{"formula": "CoIr3Ru2", "sg": "Amm2, No. 38", "case": "+2% uniaxial strain along [100]", "xc": "PBEsol", "mean atomic volume [Å^3/atom]": 13}